[r²SCAN] Sr₄CuAuAs₂ [I4mm]: E − E(P4/mmm order, 100% unlike pairs) = 58.73 meV atom⁻¹
[PET-OMat-S (machine-learned potential)] MgMnRu₄Ga₂ [P4/mmm], P4/mmm-type order, 67% pairs of dissimilar atoms: E − E(P4/mmm order, 100% unlike pairs) = 11.51 meV atom⁻¹